An O atom (bonded to 2 In and 2 Zn; 3.53 Å from the defect) at interstitial H (charge +1; as a hydroxyl; nearest metals Zn at 2.5 Å, Zn at 2.6 Å, Zn at 2.6 Å, In at 2.7 Å and In at 3.2 Å) in InGaZnO$_4$ (amorphous, low density, 5.24 g/cm³) was studied in r2SCAN meta-GGA (remark: such values missed their lab check; a learned potential made the glass; includes a lasting rearrangement of the glass), where its ¹⁷O quadrupolar coupling constant C_Q equals -1.57 MHz and its EFG asymmetry parameter η equals 0.69.